Simulation summary

ScNiCu₂ (#139) by DFT-r2SCAN -> ΔHf -0.3 eV/atom
CaPb₂O₂Cl₂ (#12) by optB86b-vdW -> ΔHf -1.9 eV/atom